First-principles data

The (001) facet of indium antimonide [Pa-3] (4.0 Å film) was studied in PET-OMat-S (machine-learned potential), where its surface energy per unit area equals 0.22 J/m2. The neutral vacancy (V_Sn) in fcc tin (27-atom cell, from the pure elements) was studied in GFN1-xTB (tight binding), where its formation energy E_f equals 2.00 eV. As measured, Sn (I41/amd) has a vacancy formation energy of 0.5 eV (positron annihilation).